Computed values

When Rb2CaCl2I2 (I4/mmm) (+2% biaxial strain in the (001) plane) is calculated with DFT-PBEsol, the lowest zone-center optical phonon frequency (negative if imaginary) is 29.87 cm^-1, the mean electronic dielectric constant ε∞ is 2.979, the n∞ (orientational average) is 1.726 and the birefringence Δn (ne − no) is 0.045. When Ag₂ZnSiS₂Te₂ (C2, #5) is calculated with vdW-DF-C09, the atomic volume is 24 Å^3/atom.